Formula; Symmetry; System; Method; Remark; Result
Au; Im-3m; -; DFT-PBE; -; D(E) averaged from about 0.4 eV below to about 0.4 eV above EF 0.286 states/eV per atom
CN5Ta2W4; #8; O_N center (site 2 of 5), doped with 10% oxygen; SCAN; -; D(E) averaged from about 0.4 eV below to about 0.4 eV above EF 0.374 states/eV per atom
C49 titanium disilicide; #63; v_Ti (q = 0) center, simulation box of 30 atoms; DFT-PBE; -; D(E) averaged from about 0.4 eV below to about 0.4 eV above EF 0.281 states/eV per atom
BiO6Ru2Ti; #146; -; DFT-PBEsol; doubtful; "D(E) averaged from about 0.4 eV below to about 0.4 eV above EF 0.414 states/eV per atom; spin polarization around the Fermi energy -39.22 %"